First-principles data

Compound	Space group	Case	Functional	Hf's donor level below the conduction-band bottom, by HSE06 [eV]	Defect's deepest level by HSE06, from the nearer band edge [eV]
monoclinic InAl₂As₃	Cc, monoclinic	Hf_Al defect	the study of a defect in HSE06 (with r²SCAN+rVV10's lattice and size correction)	0.38	0.38